Calculated properties

We ran rev-vdW-DF2 on the decomposition of surface-bound CH$_3$N(CH$_3$)CHC(CH$_2$)O to surface-bound CH$_3$N(CH$_2$)CHC(CH$_2$)O and hydrogen adatom on Cu(111) and found that its C-H distance in the transition state (breaking bond) is 1.84 Å, its magnitude of the transition state's imaginary frequency (rigid slab) is 604 cm-1, its net Bader charge on the adsorbate in the transition state is -0.57 e and its zero-point correction to the forward barrier is -0.17 eV.

When GaN (wurtzite), In content 8.33% of cation sites (zero stress, one Ga$_{44}$In$_4$N$_{48}$ special quasirandom structure (SQS)) is calculated with DFT-PBEsol (remark: not checked against measurements), the longitudinal sound speed along c at open circuit is 7.69 km/s.

We ran optB88-vdW//rev-vdW-DF2 on the reaction RuCp2(g) + CH3CH2OH(g) → Ru(s) + 2 CpH(g) + CH3CHO(g) (remark: this method missed its lab check, putting depositions too far uphill) and found that its electronic reaction energy is 0.81 eV, its reaction free energy with each gas at 1 bar (200 °C) is -0.28 eV, its reaction free energy with each gas at 1 bar (300 °C) is -0.48 eV and its reaction free energy with each gas at 1 bar (400 °C) is -0.67 eV.

When a substitutional Se impurity neighboring an O interstitial defect in diamond cubic Si [Fd$\bar{3}$m] (total magnetic moment 0 μB for q = +2 and 1 μB for q = +1) is calculated with DFT-r2SCAN (remark: such barriers missed their lab check, and real ones can be far lower), the Marcus capture barrier (electron capture at charge +2) is 1.37 eV, the classical capture barrier from the configuration-coordinate curves (hole capture at charge +1) is 0.31 eV and the Marcus capture barrier (hole capture at charge +1) is 0.33 eV.